First-principles data

We ran PBEsol on NiPtAu2 in P2/m and found that its average DOS within approximately ±0.4 eV of the Fermi level is 1.146 states/eV per atom, its spin polarization ratio near the Fermi energy is -26.32 %, its highest zone-center phonon frequency of the computed cell is 211.8 cm⁻¹, its maximum site-projected spin moment is 0.366 Bohr magnetons and its mixing enthalpy with respect to R-3m PtAu and R-3m NiAu is -9.039 meV/atom.

We ran r2SCAN+SOC on Sr5CaAg4Li2 in C2/m and found that its average DOS within approximately ±0.4 eV of the Fermi level is 0.747 states/eV per atom.